According to r²SCAN on HSE06 geometries, a Co atom occupying an Al lattice site (Co(Al)) in wurtzite aluminum nitride (charge -1, spin 3/2, about C3v symmetry, nucleus: Al with 4 N at 1.89 Å, 4.99 Å from the atom with the most spin) has an aluminum-27 nuclear quadrupole coupling eQV_zz/h of 0.55 MHz and a spin-up minus spin-down electron count in the atom's Voronoi cell of 0.002 electrons.